Relaxed structures from a DFT study of these cases:
- an O vacancy with added Cl near the interface of SiO2 on Si0.75Ge0.25(001) strained to Si
- an O vacancy near the interface of SiO2 on Si0.75Ge0.25(001) strained to Si

They can include metastable forms and reference structures, such as a clean host or a free molecule. Learned potentials proposed many of the starting structures, and made any amorphous part.

A periodic cell (ClGe20H6O68Si113, charge -1), relaxed in r2SCAN:
208
Lattice="10.8886 0 0 0 10.8886 0 0.5327 0.1803 30.2467" pbc="T T T"
O 2.82 8.198 0.143
O 8.332 2.712 0.238
Si 4.408 4.122 0.638
Si 1.663 7.105 0.594
Si 3.938 9.322 0.624
Si 1.283 1.282 0.704
Si 7.455 7.38 0.743
Si 9.144 9.107 0.733
Si 7.252 1.573 0.759
Si 9.449 3.779 0.832
Si 2.816 5.418 1.842
Si 8.325 5.527 1.95
Si 5.584 8.204 1.929
Si 2.827 0.041 1.96
Si 5.685 2.773 2.048
Si 0.096 8.206 1.955
Si 8.292 10.85 2.084
Si 0.051 2.608 2.172
Si 4.21 6.776 3.25
Si 4.217 1.401 3.312
Si 1.506 4.07 3.31
Si 1.472 9.553 3.332
Si 7.008 4.153 3.384
Si 9.702 6.805 3.361
Si 6.854 9.549 3.396
Si 9.617 1.274 3.509
Si 2.872 8.17 4.64
Si 2.879 2.754 4.698
Ge 0.14 5.409 4.746
Ge 5.541 5.444 4.73
Si 8.298 8.182 4.697
Si 8.315 2.755 4.765
Ge 0.128 10.817 4.831
Ge 5.507 10.907 4.775
Ge 1.524 1.39 6.14
Si 4.202 4.066 6.136
Ge 1.538 6.83 6.113
Ge 6.948 6.835 6.135
Si 4.154 9.495 6.127
Ge 6.932 1.407 6.155
Si 9.665 4.055 6.166
Si 9.612 9.47 6.175
Si 5.552 2.744 7.537
Si 11.016 2.719 7.543
Si 2.877 5.435 7.507
Si 8.304 5.42 7.51
Si 11.004 8.146 7.517
Si 5.543 8.188 7.513
Si 2.846 10.865 7.523
Si 8.29 10.882 7.521
Si 4.194 1.363 8.865
Si 9.631 1.362 8.894
Si 1.531 4.061 8.863
Si 6.952 4.069 8.889
Si 4.2 6.812 8.883
Si 9.653 6.781 8.868
Si 1.473 9.508 8.876
Si 6.914 9.536 8.872
Si 2.885 2.728 10.25
Ge 11.023 5.389 10.237
Si 2.845 8.177 10.248
Si 8.291 8.166 10.192
Si 8.3 2.727 10.287
Ge 5.564 5.424 10.267
Ge 5.527 10.889 10.274
Ge 10.98 10.856 10.278
Si 9.581 9.471 11.634
Ge 1.524 1.365 11.651
Ge 6.891 1.398 11.713
Si 4.221 4.049 11.679
Si 9.695 4.041 11.667
Ge 1.504 6.785 11.657
Ge 6.964 6.835 11.65
Si 4.162 9.515 11.666
Si 2.901 5.419 13.039
Si 8.354 5.432 12.982
Si 10.921 8.1 12.991
Si 5.544 8.189 13.011
Si 8.218 10.8 13.009
Si 11.056 2.704 13.059
Si 2.838 10.867 13.072
Si 5.527 2.765 13.161
Si 9.614 1.272 14.266
Si 1.397 9.433 14.303
Si 1.58 4.069 14.42
Si 7.019 4.179 14.4
Si 4.25 6.819 14.39
Si 9.593 6.798 14.445
Si 6.845 9.499 14.448
Si 4.1 1.385 14.501
Si 8.331 2.678 15.638
Si 10.86 10.712 15.623
Ge 11.034 5.412 15.745
Si 2.813 8.153 15.657
Ge 5.708 5.598 15.835
Si 8.212 8.161 15.818
Si 3.075 2.991 15.944
Ge 5.522 10.943 15.873
O 1.042 0.84 16.337
Si 5.172 3.53 16.774
Si 10.048 3.615 16.923
Si 7.153 1.322 17.104
Si 1.576 6.76 17.053
Si 3.946 9.593 17.086
Si 9.26 9.796 17.104
Si 0.803 2.027 17.411
O 2.305 2.65 17.398
Ge 6.867 7.071 17.499
O 8.222 10.982 17.474
H 2.996 10.49 17.802
O 0.764 7.688 18.112
Cl 2.808 5.623 18.234
H 9.629 4.028 18.274
O 5.201 3.878 18.421
O 7.009 1.954 18.632
Si 5.33 8.546 18.614
O 9.607 9.147 18.59
O 11.204 1.277 18.768
Si 10.442 7.875 19.147
O 9.559 6.511 19.231
Si 6.478 3.35 19.252
O 7.684 4.444 19.328
Si 8.001 6.038 19.426
O 5.904 9.867 19.446
O 4.786 7.552 19.817
Si 10.94 1.312 20.349
O 11.044 8.249 20.608
O 9.357 1.256 20.74
O 5.949 3.105 20.749
O 0.703 2.678 20.884
Si 5.651 10.441 20.941
O 7.719 6.403 21.008
O 0.729 10.865 20.992
O 4.658 0.824 21.054
O 3.306 3.034 21.25
Si 4.581 7.718 21.412
Si 4.744 2.373 21.52
O 7.062 10.925 21.538
O 1.617 5.023 21.63
Si 10.958 9.518 21.606
Si 8.604 0.321 21.835
Si 1.819 3.404 21.78
O 3.048 7.337 21.768
O 4.964 9.245 21.81
O 9.387 9.795 21.907
O 5.51 6.719 22.275
Si 7.011 6.159 22.444
Si 2.339 6.123 22.564
O 6.992 4.6 22.918
O 0.819 9.193 22.994
O 5.18 2.566 23.079
O 8.696 1.048 23.272
O 1.549 2.871 23.283
O 3.473 5.288 23.364
O 7.719 7.016 23.627
O 1.33 6.72 23.673
Si 6.198 3.549 23.874
H 2.019 3.265 24.024
Si 0.68 8.108 24.176
O 10.033 7.819 24.508
Si 8.073 1.25 24.735
O 7.194 2.61 24.738
O 5.346 4.433 24.935
Si 3.913 5.162 24.9
Si 8.602 7.268 24.951
O 7.18 10.83 25.143
O 2.752 4.223 25.547
O 1.397 8.662 25.498
O 4.004 6.615 25.587
O 9.313 1.454 25.756
O 8.756 5.857 25.752
O 7.967 8.403 25.929
O 5.442 8.85 25.948
Si 6.883 9.587 26.15
H 2.835 10.657 26.097
O 0.752 2.706 26.382
Si 4.535 7.7 26.665
Si 2.152 9.488 26.661
Si 2.025 3.588 26.84
Si 10.149 2.259 26.871
O 9.357 3.639 27.212
Si 8.968 5.218 27.223
O 3.256 8.464 27.305
O 3.1 2.64 27.581
O 6.92 10.217 27.648
O 5.266 4.182 27.656
O 1.611 4.812 27.799
O 5.39 6.865 27.771
O 1.078 9.997 27.762
O 5.357 1.473 27.967
O 7.587 5.382 28.038
O 10.166 6.057 27.951
O 10.34 1.223 28.109
Si 4.553 2.845 28.253
Si 6.008 5.471 28.329
Si 6.144 0.261 28.717
Si 0.575 5.551 28.789
Si 11.011 10.794 28.795
O 9.906 9.766 29.398
O 1.383 6.753 29.504
O 5.097 10.217 29.529
H 7.705 7.334 29.553
O 7.215 0.964 29.693
O 4.411 3.136 29.84
O 10.929 4.462 29.846
O 5.766 5.381 29.936
H 2.338 2.407 29.961
O 0.954 0.353 30.101

A periodic cell (ClGe20H6O68Si113, net moment 1 μB), relaxed in r2SCAN:
208
Lattice="10.8886 0 0 0 10.8886 0 0.5327 0.1803 30.2467" pbc="T T T"
O 8.341 2.703 0.245
O 2.827 8.19 0.152
Si 4.414 4.112 0.639
Si 1.67 7.096 0.596
Si 3.947 9.314 0.627
Si 1.29 1.273 0.709
Si 7.462 7.371 0.75
Si 9.15 9.097 0.739
Si 7.261 1.562 0.761
Si 9.457 3.771 0.834
Si 2.823 5.41 1.846
Si 5.592 8.195 1.935
Si 2.836 0.033 1.964
Si 5.693 2.763 2.05
Si 8.332 5.518 1.956
Si 0.104 8.197 1.959
Si 8.3 10.842 2.089
Si 0.059 2.601 2.177
Si 4.224 1.394 3.316
Si 1.512 4.064 3.315
Si 4.216 6.768 3.254
Si 1.479 9.546 3.335
Si 7.013 4.144 3.387
Si 9.709 6.797 3.365
Si 6.861 9.542 3.401
Si 9.624 1.267 3.513
Si 2.878 8.163 4.643
Si 2.886 2.748 4.701
Ge 5.546 5.436 4.734
Si 8.305 8.175 4.7
Si 8.32 2.747 4.769
Ge 0.146 5.402 4.75
Ge 0.134 10.809 4.833
Ge 5.514 10.9 4.78
Ge 1.529 1.384 6.141
Si 4.206 4.062 6.141
Ge 1.543 6.824 6.116
Ge 6.954 6.829 6.136
Si 4.16 9.489 6.13
Ge 6.937 1.401 6.161
Si 9.67 4.049 6.169
Si 9.618 9.464 6.179
Si 0.133 2.712 7.545
Si 5.556 2.741 7.542
Si 2.879 5.43 7.513
Si 8.31 5.416 7.513
Si 11.01 8.14 7.521
Si 5.55 8.182 7.515
Si 2.85 10.86 7.523
Si 8.297 10.875 7.525
Si 4.194 1.361 8.865
Si 9.638 1.355 8.898
Si 1.531 4.054 8.869
Si 6.958 4.068 8.892
Si 4.207 6.809 8.885
Si 9.658 6.777 8.873
Si 1.479 9.503 8.878
Si 6.922 9.528 8.877
Ge 11.023 5.383 10.245
Si 2.853 8.174 10.25
Si 8.299 8.159 10.201
Si 2.884 2.721 10.255
Si 8.306 2.724 10.284
Ge 5.571 5.424 10.271
Ge 10.987 10.848 10.282
Ge 5.532 10.89 10.267
Si 9.591 9.465 11.641
Ge 1.526 1.357 11.662
Ge 6.896 1.397 11.706
Si 4.226 4.045 11.675
Si 9.691 4.035 11.675
Ge 1.511 6.78 11.657
Ge 6.972 6.829 11.663
Si 4.17 9.523 11.659
Si 2.91 5.411 13.037
Si 8.357 5.423 13.007
Si 10.933 8.092 12.996
Si 5.558 8.21 13.004
Si 8.222 10.804 13.002
Si 11.046 2.692 13.064
Si 2.844 10.857 13.079
Si 5.532 2.765 13.159
Si 9.603 1.263 14.28
Si 1.412 9.418 14.309
Si 1.567 4.066 14.407
Si 7.017 4.159 14.427
Si 4.251 6.844 14.362
Si 4.135 1.362 14.5
Si 9.612 6.787 14.454
Si 6.864 9.513 14.452
Si 10.886 10.708 15.624
Si 8.352 2.68 15.679
Si 2.826 8.147 15.674
Ge 11.047 5.403 15.768
Ge 5.807 5.745 15.794
Si 8.252 8.179 15.814
Si 3.018 2.91 15.906
Ge 5.536 10.929 15.9
O 1.058 0.86 16.319
Si 4.928 3.866 16.735
Si 10.074 3.613 16.966
Si 7.24 1.227 17.127
Si 1.598 6.743 17.069
Si 3.952 9.587 17.108
Si 9.339 9.758 17.122
Si 0.816 2.007 17.438
O 2.329 2.616 17.406
Ge 6.926 7.131 17.528
O 8.304 10.947 17.53
H 2.997 10.488 17.81
O 0.807 7.657 18.149
H 9.668 4.019 18.322
Cl 2.816 5.589 18.261
O 5.183 3.887 18.355
O 6.938 1.954 18.564
Si 5.344 8.557 18.637
O 9.647 9.098 18.602
O 11.218 1.235 18.775
Si 6.451 3.353 19.205
O 9.589 6.469 19.238
Si 10.478 7.832 19.182
O 7.659 4.439 19.257
Si 8.023 6.021 19.43
O 5.923 9.875 19.456
O 4.806 7.544 19.818
Si 10.946 1.286 20.364
O 11.06 8.214 20.641
O 9.359 1.23 20.737
O 5.906 3.12 20.688
O 0.703 2.662 20.876
O 4.663 0.821 21.039
O 7.732 6.36 21.004
Si 5.657 10.439 20.958
O 0.734 10.839 21.002
O 3.294 3.021 21.246
Si 4.591 7.706 21.419
Si 4.736 2.37 21.507
O 1.615 5.013 21.632
Si 10.964 9.495 21.63
O 7.066 10.924 21.552
Si 8.614 0.302 21.849
Si 1.81 3.394 21.787
O 3.059 7.315 21.759
O 4.965 9.238 21.809
O 9.387 9.769 21.901
O 5.53 6.71 22.269
Si 7.025 6.137 22.451
Si 2.346 6.11 22.569
O 7 4.576 22.908
O 5.203 2.554 23.05
O 0.822 9.186 23.018
O 8.724 1.026 23.281
O 1.537 2.856 23.283
O 3.483 5.272 23.361
O 7.739 6.995 23.623
O 1.345 6.713 23.677
Si 6.209 3.528 23.872
H 1.99 3.253 24.034
Si 0.689 8.093 24.198
O 10.042 7.794 24.517
Si 8.087 1.229 24.744
O 7.203 2.586 24.728
O 5.35 4.406 24.927
Si 3.919 5.143 24.902
Si 8.611 7.247 24.961
O 7.192 10.809 25.141
O 2.753 4.208 25.543
O 1.403 8.645 25.518
O 4.019 6.596 25.586
O 9.322 1.438 25.766
O 8.755 5.835 25.757
O 7.972 8.383 25.93
O 5.449 8.834 25.947
H 2.846 10.639 26.11
Si 6.889 9.57 26.153
O 0.76 2.693 26.385
Si 4.546 7.682 26.667
Si 2.165 9.471 26.679
Si 2.033 3.575 26.843
Si 10.159 2.245 26.881
O 9.366 3.623 27.222
Si 8.977 5.202 27.232
O 3.268 8.441 27.313
O 3.112 2.628 27.58
O 6.927 10.204 27.649
O 5.279 4.169 27.66
O 1.624 4.799 27.804
O 5.405 6.851 27.772
O 1.095 9.981 27.783
O 10.178 6.044 27.949
O 5.369 1.462 27.973
O 10.355 1.209 28.118
O 7.6 5.367 28.053
Si 4.564 2.833 28.256
Si 6.02 5.458 28.335
Si 6.155 0.249 28.72
Si 0.586 5.541 28.791
Si 11.021 10.78 28.807
O 9.913 9.753 29.406
O 1.393 6.743 29.508
O 5.108 10.206 29.535
H 7.71 7.323 29.561
O 7.226 0.949 29.698
O 4.416 3.126 29.844
O 10.937 4.456 29.852
O 5.771 5.372 29.942
H 2.343 2.393 29.96
O 0.954 0.339 30.121

A periodic cell (ClGe20H6O68Si113, net moment 1 μB), relaxed in r2SCAN:
208
Lattice="10.8886 0 0 0 10.8886 0 0.5327 0.1803 30.2467" pbc="T T T"
O 8.339 2.717 0.248
O 2.826 8.206 0.153
Si 4.411 4.123 0.647
Si 1.67 7.112 0.605
Si 3.946 9.327 0.638
Si 1.292 1.289 0.72
Si 7.262 1.575 0.769
Si 9.453 3.785 0.845
Si 7.462 7.386 0.768
Si 9.151 9.109 0.755
Si 2.823 5.424 1.854
Si 5.59 8.212 1.948
Si 2.836 0.046 1.977
Si 8.331 5.53 1.972
Si 0.105 8.21 1.972
Si 5.692 2.776 2.059
Si 8.3 10.857 2.1
Si 0.056 2.616 2.185
Si 4.224 1.411 3.327
Si 1.512 4.079 3.322
Si 4.213 6.786 3.265
Si 1.479 9.561 3.348
Si 7.01 4.158 3.402
Si 9.709 6.812 3.378
Si 6.861 9.558 3.412
Si 9.62 1.286 3.525
Si 2.885 2.766 4.707
Ge 5.541 5.453 4.746
Si 2.877 8.178 4.655
Si 8.306 8.192 4.706
Si 8.316 2.763 4.782
Ge 0.144 5.413 4.761
Ge 0.131 10.826 4.844
Ge 5.512 10.914 4.791
Ge 1.541 6.839 6.131
Ge 6.955 6.848 6.148
Si 4.158 9.503 6.143
Ge 1.531 1.403 6.152
Ge 6.935 1.416 6.178
Si 4.197 4.081 6.155
Si 9.667 4.062 6.183
Si 9.615 9.479 6.189
Si 2.872 5.442 7.534
Si 8.308 5.429 7.523
Si 5.545 8.197 7.527
Si 11.002 8.155 7.53
Si 2.848 10.871 7.532
Si 8.295 10.883 7.539
Si 11.016 2.726 7.555
Si 5.546 2.76 7.551
Si 4.185 1.38 8.872
Si 9.636 1.371 8.906
Si 1.518 4.067 8.887
Si 6.954 4.081 8.896
Si 4.202 6.83 8.898
Si 9.65 6.796 8.883
Si 1.479 9.514 8.882
Si 6.921 9.537 8.891
Si 8.294 8.166 10.213
Si 2.874 2.733 10.261
Si 8.299 2.737 10.276
Ge 5.563 5.433 10.276
Ge 11.002 5.394 10.259
Si 2.849 8.196 10.254
Ge 5.526 10.907 10.265
Ge 10.98 10.851 10.286
Ge 1.518 1.369 11.672
Ge 6.899 1.411 11.707
Si 9.656 4.045 11.686
Si 4.216 4.053 11.679
Ge 1.513 6.792 11.658
Ge 6.963 6.838 11.683
Si 9.584 9.47 11.651
Si 4.159 9.557 11.664
Si 11.008 2.698 13.047
Si 2.905 5.41 13.037
Si 8.324 5.414 13.048
Si 10.926 8.097 12.987
Si 5.546 8.243 12.992
Si 8.217 10.808 12.997
Si 5.518 2.772 13.148
Si 2.848 10.881 13.1
Si 9.587 1.27 14.278
Si 4.249 6.866 14.338
Si 1.409 9.425 14.29
Si 1.549 4.05 14.373
Si 9.608 6.797 14.448
Si 6.862 9.525 14.447
Si 4.169 1.386 14.522
Si 6.983 4.121 14.466
Si 10.887 10.713 15.587
Si 8.346 2.651 15.713
Si 2.838 8.182 15.661
Ge 11.018 5.364 15.752
Ge 5.811 5.789 15.788
Si 8.259 8.19 15.792
Si 2.969 2.905 15.879
Ge 5.549 10.925 15.926
O 1.056 0.851 16.317
Si 4.441 4.352 16.89
Si 10.063 3.596 16.994
Si 1.577 6.746 16.984
Si 3.946 9.602 17.128
Si 9.396 9.723 17.086
Si 7.291 1.156 17.181
Si 0.802 1.986 17.443
O 2.312 2.607 17.41
Ge 6.939 7.167 17.521
O 8.352 10.879 17.58
H 2.987 10.494 17.837
O 5.229 3.689 18.127
Cl 3.005 5.521 18.185
O 0.955 7.429 18.31
H 9.685 4.008 18.356
O 9.812 9.019 18.516
O 6.996 1.897 18.615
Si 5.351 8.566 18.637
O 11.212 1.22 18.784
Si 6.442 3.319 19.128
O 7.602 4.451 19.18
O 9.584 6.431 19.24
Si 10.536 7.75 19.203
Si 8.004 6.019 19.407
O 5.948 9.87 19.461
O 4.799 7.548 19.811
Si 10.922 1.271 20.37
O 5.8 3.195 20.585
O 9.335 1.211 20.734
O 11.05 8.178 20.671
O 0.661 2.654 20.891
O 4.662 0.841 20.976
O 7.71 6.339 20.982
Si 5.647 10.451 20.951
O 0.708 10.82 21.002
O 3.242 3.006 21.236
Si 4.577 7.717 21.414
Si 4.704 2.388 21.455
O 1.595 5.016 21.623
Si 10.94 9.478 21.637
O 7.041 10.933 21.58
O 3.047 7.306 21.738
Si 1.769 3.394 21.796
O 4.924 9.258 21.79
Si 8.598 0.286 21.856
O 9.356 9.743 21.878
O 5.527 6.736 22.266
Si 7.015 6.139 22.44
Si 2.333 6.11 22.565
O 6.979 4.576 22.882
O 5.21 2.554 22.983
O 0.795 9.192 23.029
O 8.743 0.997 23.289
O 1.502 2.875 23.296
O 3.472 5.272 23.35
O 7.743 6.984 23.61
O 1.339 6.721 23.671
Si 6.197 3.518 23.842
H 1.946 3.279 24.05
Si 0.676 8.093 24.208
O 10.032 7.786 24.521
Si 8.088 1.223 24.743
O 7.194 2.573 24.686
O 5.327 4.375 24.903
Si 3.91 5.139 24.894
Si 8.599 7.239 24.962
O 7.19 10.809 25.144
O 2.733 4.222 25.538
O 1.393 8.645 25.523
O 4.036 6.592 25.571
O 9.314 1.456 25.767
O 8.741 5.829 25.759
O 7.956 8.38 25.922
O 5.439 8.842 25.948
H 2.847 10.628 26.115
Si 6.881 9.572 26.16
O 0.756 2.704 26.394
Si 4.545 7.68 26.665
Si 2.16 9.466 26.687
Si 10.156 2.252 26.889
Si 2.031 3.585 26.852
O 9.36 3.629 27.229
Si 8.977 5.208 27.24
O 3.259 8.425 27.308
O 3.121 2.642 27.572
O 5.29 4.177 27.656
O 6.924 10.209 27.652
O 1.628 4.808 27.815
O 5.409 6.854 27.766
O 1.093 9.982 27.788
O 10.187 6.054 27.937
O 5.372 1.47 27.975
O 10.351 1.208 28.116
O 7.605 5.381 28.065
Si 4.57 2.843 28.258
Si 6.024 5.465 28.342
Si 6.156 0.258 28.729
Si 0.586 5.555 28.798
Si 11.024 10.786 28.816
O 9.917 9.763 29.419
O 1.392 6.758 29.513
O 5.107 10.217 29.541
H 7.711 7.337 29.578
O 7.229 0.96 29.702
O 4.419 3.141 29.843
O 10.925 4.474 29.854
O 5.768 5.383 29.945
H 2.345 2.414 29.975
O 0.965 0.358 30.117

A periodic cell (ClGe20H6O68Si113, charge -1), relaxed in r2SCAN:
208
Lattice="10.8886 0 0 0 10.8886 0 0.5327 0.1803 30.2467" pbc="T T T"
O 2.833 8.218 0.143
O 8.346 2.727 0.243
Si 1.68 7.126 0.614
Si 3.951 9.335 0.647
Si 1.306 1.304 0.73
Si 4.421 4.132 0.66
Si 7.272 1.587 0.779
Si 7.475 7.397 0.781
Si 9.161 9.118 0.766
Si 9.456 3.792 0.856
Si 2.83 5.434 1.859
Si 2.845 0.053 1.984
Si 8.34 5.537 1.982
Si 0.112 8.22 1.981
Si 5.596 8.222 1.954
Si 5.702 2.786 2.068
Si 8.309 10.865 2.107
Si 0.061 2.622 2.19
Si 4.231 1.421 3.332
Si 1.521 4.084 3.323
Si 4.218 6.799 3.271
Si 7.02 4.168 3.411
Si 9.717 6.823 3.385
Si 1.488 9.569 3.356
Si 6.87 9.566 3.418
Si 9.624 1.297 3.534
Si 2.892 2.775 4.706
Si 2.883 8.185 4.658
Si 8.313 8.201 4.704
Ge 5.515 0.029 4.794
Si 8.32 2.772 4.787
Ge 0.147 5.415 4.764
Ge 5.545 5.461 4.751
Ge 0.136 10.834 4.85
Ge 1.547 6.844 6.136
Si 4.161 9.507 6.149
Ge 1.541 1.414 6.159
Ge 6.939 1.423 6.184
Si 4.201 4.087 6.159
Si 9.67 4.066 6.191
Ge 6.965 6.859 6.155
Si 9.618 9.483 6.191
Si 2.874 5.441 7.537
Si 8.311 5.431 7.527
Si 5.545 8.202 7.531
Si 11 8.158 7.529
Si 2.852 10.871 7.535
Si 8.297 10.883 7.54
Si 11.016 2.73 7.558
Si 5.543 2.764 7.554
Si 4.185 1.383 8.875
Si 9.636 1.375 8.903
Si 1.52 4.068 8.889
Si 6.958 4.081 8.895
Si 4.201 6.834 8.897
Si 9.65 6.802 8.885
Si 1.482 9.513 8.879
Si 6.923 9.539 8.894
Si 2.848 8.197 10.247
Si 8.292 8.166 10.212
Si 2.87 2.731 10.261
Si 8.299 2.736 10.269
Ge 5.557 5.427 10.272
Ge 10.999 5.395 10.256
Ge 10.973 10.844 10.28
Ge 5.525 10.908 10.266
Ge 1.511 1.366 11.67
Ge 6.904 1.414 11.711
Si 4.211 4.046 11.678
Si 9.654 4.042 11.682
Ge 1.516 6.794 11.661
Ge 6.959 6.837 11.682
Si 9.579 9.466 11.653
Si 4.152 9.556 11.661
Si 10.996 2.696 13.04
Si 2.902 5.396 13.034
Si 8.32 5.405 13.041
Si 10.917 8.094 12.981
Si 5.533 8.24 12.985
Si 8.215 10.798 12.996
Si 5.505 2.767 13.145
Si 2.841 10.871 13.094
Si 9.582 1.266 14.274
Si 4.24 6.861 14.331
Si 1.401 9.419 14.285
Si 1.548 4.036 14.365
Si 9.599 6.796 14.437
Si 6.854 9.516 14.44
Si 4.158 1.383 14.513
Si 6.979 4.11 14.457
Si 10.872 10.7 15.577
Si 8.339 2.642 15.705
Ge 11.006 5.352 15.734
Si 2.828 8.175 15.652
Ge 5.803 5.779 15.775
Si 8.25 8.183 15.781
Si 2.962 2.895 15.869
Ge 5.536 10.918 15.915
O 1.043 0.826 16.328
Si 4.434 4.343 16.875
Si 10.055 3.587 16.984
Si 1.56 6.739 16.968
Si 3.937 9.593 17.122
Si 9.382 9.714 17.075
Si 7.279 1.146 17.169
Si 0.794 1.979 17.432
O 2.305 2.596 17.406
Ge 6.928 7.155 17.511
O 8.339 10.87 17.58
H 2.983 10.479 17.846
O 5.22 3.691 18.125
Cl 2.993 5.514 18.173
H 9.681 3.997 18.349
O 0.944 7.421 18.302
O 9.798 9.015 18.514
O 6.983 1.888 18.609
Si 5.344 8.553 18.625
O 11.213 1.23 18.79
Si 6.433 3.312 19.118
O 7.596 4.44 19.189
O 9.574 6.423 19.241
Si 10.524 7.743 19.19
Si 7.991 6.014 19.397
O 5.942 9.854 19.462
O 4.79 7.54 19.81
Si 10.916 1.266 20.368
O 5.789 3.187 20.579
O 9.327 1.2 20.732
O 11.042 8.17 20.663
O 0.646 2.643 20.918
Si 5.643 10.437 20.946
O 4.66 0.829 20.98
O 7.704 6.338 20.979
O 0.702 10.812 20.999
O 3.234 2.988 21.247
Si 4.571 7.709 21.409
Si 4.702 2.377 21.452
O 1.592 5.004 21.635
Si 10.936 9.467 21.628
O 7.036 10.917 21.583
O 3.041 7.298 21.741
Si 1.764 3.381 21.809
O 4.918 9.249 21.793
Si 8.593 0.275 21.853
O 9.354 9.734 21.882
O 5.52 6.729 22.266
Si 7.011 6.137 22.434
Si 2.331 6.102 22.569
O 6.978 4.574 22.879
O 5.213 2.549 22.981
O 0.798 9.182 23.018
O 8.74 0.99 23.285
O 1.506 2.87 23.314
O 3.472 5.268 23.355
O 7.734 6.981 23.611
O 1.336 6.714 23.676
Si 6.198 3.514 23.838
H 1.953 3.278 24.064
Si 0.673 8.091 24.202
O 10.026 7.789 24.509
Si 8.095 1.226 24.742
O 7.198 2.573 24.682
O 5.328 4.369 24.901
Si 3.915 5.14 24.898
Si 8.596 7.241 24.958
O 7.199 10.813 25.151
O 2.737 4.233 25.549
O 1.386 8.646 25.518
O 4.051 6.597 25.566
O 9.328 1.467 25.756
O 8.746 5.833 25.756
O 7.957 8.382 25.921
O 5.443 8.85 25.955
H 2.849 10.623 26.099
Si 6.887 9.578 26.17
O 0.765 2.713 26.402
Si 4.55 7.684 26.667
Si 2.158 9.468 26.681
Si 10.162 2.259 26.89
Si 2.039 3.593 26.866
O 9.361 3.634 27.223
Si 8.985 5.215 27.24
O 3.256 8.424 27.298
O 3.134 2.648 27.575
O 5.301 4.184 27.656
O 6.932 10.215 27.659
O 1.639 4.815 27.829
O 5.412 6.858 27.767
O 1.095 9.993 27.777
O 10.201 6.058 27.927
O 5.384 1.476 27.974
O 10.351 1.211 28.11
O 7.612 5.393 28.06
Si 4.583 2.85 28.265
Si 6.032 5.472 28.349
Si 6.164 0.266 28.741
Si 0.592 5.566 28.809
Si 11.033 10.796 28.819
O 9.932 9.773 29.424
O 1.397 6.771 29.517
O 5.112 10.226 29.543
H 7.721 7.345 29.591
O 7.237 0.974 29.706
O 4.435 3.149 29.846
O 10.92 4.486 29.855
O 5.778 5.389 29.947
H 2.359 2.438 29.993
O 0.991 0.379 30.1
